Task: estimate the r2SCAN meta-GGA result for orthorhombic Mn2RhCu4 in Cmmm.
Answer: cell volume per atom 12.6 Å3/atom

Task: estimate the r2SCAN+U result for Cr2Si5O12 in P-1.
Answer: cell volume per atom 14.3 Å3/atom

Task: estimate the r2SCAN meta-GGA result for Al2IrO5 in P-3m1.
Answer: cell volume per atom 12.0 Å3/atom

Q: What does r2SCAN+rVV10 give for monoclinic Nb2Te3 in C2/m (spin-unpolarized)?
A: The cell volume per atom is 25.2 Å3/atom.

Q: What does r2SCAN meta-GGA give for monoclinic InMoO3 in P21/c?
A: The cell volume per atom is 13.7 Å3/atom.

Q: What does r2SCAN meta-GGA give for cubic LiY in Fd-3m?
A: The cell volume per atom is 26.3 Å3/atom.

Task: estimate the r2SCAN meta-GGA result for trigonal Al2Si in P-3m1.
Answer: cell volume per atom 15.1 Å3/atom

Q: What does r2SCAN meta-GGA give for hexagonal ScCrS3 in P6322?
A: The cell volume per atom is 19.2 Å3/atom.

Task: estimate the r2SCAN+rVV10 result for monoclinic Bi3GaSe6 in Pm.
Answer: cell volume per atom 28.9 Å3/atom

Q: What does r2SCAN meta-GGA give for trigonal GaTi2SiN5 in P-3m1?
A: The cell volume per atom is 12.8 Å3/atom.

Task: estimate the r2SCAN meta-GGA result for rhombohedral ordered Sc0.75Al0.25N in R-3m.
Answer: cell volume per atom 10.6 Å3/atom

Q: What does r2SCAN+rVV10 give for monoclinic Sc7Zr2S11 in C2/m?
A: The cell volume per atom is 18.9 Å3/atom.

Q: What does r2SCAN meta-GGA give for tetragonal LiBaSr2Sc2GaAs2O5 in I-4m2?
A: The cell volume per atom is 16.8 Å3/atom.

Task: estimate the r2SCAN+rVV10 result for monoclinic RuIrTaSe6 in Cm.
Answer: cell volume per atom 20.4 Å3/atom

Q: What does r2SCAN meta-GGA give for trigonal Al3B in P-3 (spin-unpolarized)?
A: The cell volume per atom is 13.8 Å3/atom.

Q: What does r2SCAN+U give for monoclinic FePtInO5 in Cc?
A: The cell volume per atom is 11.1 Å3/atom.

Task: estimate the r2SCAN+rVV10 result for monoclinic Zn2ZrS4 in Cm.
Answer: cell volume per atom 20.6 Å3/atom

Task: estimate the HSE06+D3 result for orthorhombic Ti8OsCu2Te in Cmcm.
Answer: cell volume per atom 15.1 Å3/atom

Task: estimate the r2SCAN+U+rVV10 result for rhombohedral Zn2MnSnO6 in R-3m.
Answer: cell volume per atom 11.6 Å3/atom

Task: estimate the r2SCAN meta-GGA result for orthorhombic MnRu in Pmma (spin-unpolarized).
Answer: cell volume per atom 12.0 Å3/atom

Q: What does r2SCAN meta-GGA give for trigonal Gd3In5S12 in P3m1?
A: The cell volume per atom is 26.0 Å3/atom.

Task: estimate the r2SCAN meta-GGA result for monoclinic Ni2TiS4 in P2/m.
Answer: cell volume per atom 16.1 Å3/atom

Task: estimate the r2SCAN+rVV10 result for TiRuTeO7 in P21/c.
Answer: cell volume per atom 10.8 Å3/atom

Task: estimate the r2SCAN meta-GGA result for tetragonal Ag2NbO3 in P4/mmm.
Answer: cell volume per atom 15.7 Å3/atom

Task: estimate the r2SCAN+rVV10 result for tetragonal CuHgPCl in I41/amd.
Answer: cell volume per atom 25.1 Å3/atom

Task: estimate the r2SCAN+rVV10 result for triclinic AgAuO·H2O in P1.
Answer: cell volume per atom 10.7 Å3/atom

Q: What does r2SCAN+rVV10 give for trigonal Sn3N2 in P-3m1?
A: The cell volume per atom is 18.0 Å3/atom.

Q: What does r2SCAN meta-GGA give for Nb8C in P21/m?
A: The cell volume per atom is 16.7 Å3/atom.

Q: What does r2SCAN+rVV10 give for monoclinic BiNbO3 in P21/c?
A: The cell volume per atom is 15.7 Å3/atom.

Task: estimate the r2SCAN+rVV10 result for monoclinic Mo3Te5 in C2/m.
Answer: cell volume per atom 25.4 Å3/atom

Q: What does r2SCAN+rVV10 give for trigonal Mg2O(CN2) in P-3m1?
A: The cell volume per atom is 10.0 Å3/atom.

Q: What does r2SCAN+rVV10 give for tetragonal LaAg3Sb2 in P4/nmm?
A: The cell volume per atom is 23.3 Å3/atom.